Computed values

Within rev-vdW-DF2, ordered ZrPtS3Te0.5Se0.5 (No. 8) (remark: doubtful: it relaxed to a cell whose proportions differ from the given one's by over 8%) is found to have a volume per atom of 22 Å³/atom.
Within LDA, the (100) facet of PbCdSnTe3 (No. 44) (8.8 Å thick layer) is found to have an electron affinity of 4.5 eV.
Within PBEsol, Ta2Co3Ni3Al4 (I4/mmm) is found to have a volume per atom of 12 Å³/atom.
The (010) facet of HfMoN2 (No. 62) (6.0 Å thick layer) was studied in HSE06, where its near-Fermi-level density of states (DOS, window half-width ≈ 0.2 eV) equals 0.258 states/eV per atom.
The (100) facet of Ni3Sn2Sb (No. 63) (5.9 Å thick layer) was studied in EV93, where its computed band gap equals 0.0 eV.
Within HSE06, a neutral Ga vacancy (V_Ga) (11-fold site) in Pt6Ga8Si (No. 148) (supercell size: 30 atoms, reference: pure elements) (remark: doubtful: it includes the strain energy of another functional's geometry) is found to have a ΔEf of 1.1 eV.
Within r2SCAN, HfTaPt2Si2 (No. 31) is found to have a Ta–neighbour distance averaged over the 15 closest atoms of 2.996 angstrom.
Within PBEsol, RuRh2Co (P4/mmm) is found to have a magnetization M of 0.5 μB/atom.
A neutral Co antisite on the Pt site (Co_Pt) (site 4 of 4) in CoPt4Ni3Si8 (No. 6) (32-atom supercell) was studied in r2SCAN, where its mean outward NN displacement Δr around the defect equals -0.076 angstrom and its largest displacement of a host atom equals 0.121 angstrom.
The (11-20) facet of InBiSe2 (No. 160) (8.4 Å thick layer) was studied in optB86b-vdW, where its electron affinity equals 3.6 eV.
Ag at the In position (Ag_In) in delafossite CuInO2 (substituted fraction x = 1/7) was studied in MGGAC, where its net spin magnetic moment per cell equals 1.999 Bohr magnetons and its largest atomic spin magnetic moment equals 0.492 Bohr magnetons.
Within HSE06+D3(BJ), a sheet of NbGeTe4 (Cmc21) (2 layers) is found to have a workfunction of 4.7 eV.
Cd at the Zn position (Cd_Zn) in cubic ZnO2 (substituted fraction x = 1/16) was studied in HSE06, where its substitution energy equals 1.1 eV.
Within PBEsol, Sr6SiSn2 (P-62m) is found to have a stiffness matrix element C44 of 22.30 GPa, a polycrystalline Poisson's ratio ν (Hill average) of 0.243, a polycrystalline longitudinal elastic wave velocity vl of 3.632 km s⁻¹, an aggregate shear-wave velocity VS of 2.115 km s⁻¹ and a θD from elastic constants of 212.8 K.
Within HSE06, Ni at the Ge position (Ni_Ge) in Mg3CuAl3Ge2 (No. 157) (substituted fraction x = 1/6) is found to have a near-Fermi-level density of states (DOS, window half-width ≈ 0.4 eV) of 0.222 states/eV per atom.
The (100) facet of Cs2PbBr4 (No. 12) (12.5 Å thick layer) was studied in PBEsol, where its electron affinity equals 2.4 eV.
Within PBEsol, the (100) surface of Fe10Si (C2/m) (5.0 Å film) is found to have a computed band gap of 0.0 eV.
The (010) surface of Cs2AuCdO (P21/m) (4.9 Å film) was studied in HSEsol, where its computed smallest direct gap equals 1.637 eV.
Within HSE06, a (101) slab of CoIn2 (approximately 8 Å thick, with Fe on the outermost Co sites) is found to have a computed band gap of 0.0 eV.
Within LDA, a neutral In vacancy in Ca5Cu2In (Fmmm) (32-atom cell, from the pure elements) (remark: doubtful: it includes the strain energy of another functional's geometry) is found to have a ΔEf of 1.9 eV.
Within mBJ, Mn at the Mg position (Mn_Mg) in post-perovskite MgGeO3 (No. 63) (substituted fraction x = 1/6) is found to have a net spin magnetic moment per cell of 5 Bohr magnetons and a largest atomic spin magnetic moment of 4.535 Bohr magnetons.
The (010) facet of Li2PbGeS3Se (No. 8) (18.4 Å thick layer) was studied in HSE06, where its computed smallest direct gap equals 3.009 eV.
Within r2SCAN+SOC, Ga at the B position (Ga_B) in Pt3B (No. 17) (substituted fraction x = 1/8) (remark: doubtful: it includes the strain energy of another functional's geometry) is found to have a substitution energy of 0.8 eV.
Mo substituting for Nb in WC-type NbN (P-6m2) (25% Mo) was studied in vdW-DF-cx, where its near-Fermi-level density of states (DOS, window half-width ≈ 0.4 eV) equals 0.275 states/eV per atom.
The (10-10) facet of Sc3Pd2Ni (No. 164) (11.8 Å thick layer) was studied in HSE06, where its workfunction equals 3.3 eV.
Within MACE-MPA-0 (machine-learned potential), ScNiPt3Au (No. 160) is found to have a G_VRH of 60.45 GPa, a Young's modulus (Voigt–Reuss–Hill average) of 161.7 GPa, a frequency of the highest optical mode at Γ in the computed cell of 268.2 1/cm, a polycrystalline Poisson's ratio ν (Hill average) of 0.337, a polycrystalline longitudinal elastic wave velocity vl of 4.051 km s⁻¹ and an aggregate shear-wave velocity VS of 2.008 km s⁻¹.
Within r2SCAN, a neutral Ir vacancy (V_Ir) (11-fold site) in ScIr6Si4 (No. 187) (33-atom supercell) is found to have a near-Fermi-level density of states (DOS, window half-width ≈ 0.4 eV) of 0.324 states/eV per atom.
Pb substituting for Mo in MoPd6Al (P4/mmm) (1 in 4) was studied in r2SCAN+rVV10, where its near-Fermi-level density of states (DOS, window half-width ≈ 0.4 eV) equals 0.498 states/eV per atom, its spin polarisation in the vicinity of the Fermi level equals 28.42 %, its net spin magnetic moment per cell equals 3.083 Bohr magnetons and its largest atomic spin magnetic moment equals 1.140 Bohr magnetons.
ordered InBiSSe0.5Te1.5 (No. 44) was studied in r2SCAN, where its volumetric mass density equals 6.671 g/cm^3, its avg. NN distance rNN equals 2.904 angstrom, its lattice parameter a equals 4.308 angstrom, its cell parameter along the b axis equals 5.876 angstrom, its c-axis lattice parameter equals 23.08 angstrom and its In–neighbour distance averaged over the 6 closest atoms equals 3.009 angstrom.
Within PET-OMat-S (machine-learned potential), Mg4Au3Ga (No. 123) is found to have a G_VRH of 25.89 GPa, a Young's modulus (Voigt–Reuss–Hill average) of 69.19 GPa, a stiffness matrix element C11 of 91.87 GPa, a stiffness matrix element C12 of 64.46 GPa, a stiffness matrix element C13 of 62.61 GPa and a stiffness matrix element C33 of 75.61 GPa.
A neutral Cu vacancy (V_Cu) in TaPdCu4 (No. 216) (supercell size: 24 atoms, reference: pure elements) was studied in MACE-MPA-0 (machine-learned potential), where its ΔEf equals 0.9 eV.
Within r2SCAN+rVV10, Nb3WSeTe7 (No. 8) is found to have a lattice parameter a of 6.259 angstrom, a cell parameter along the b axis of 3.614 angstrom and a c-axis lattice parameter of 27.76 angstrom.